Computed values

PBE run on ordered Ta₀.₄Nb₀.₆C (space group R3̄m, rhombohedral) finished: average DOS within approximately ±0.4 eV of the Fermi level = 0.349 states/eV per atom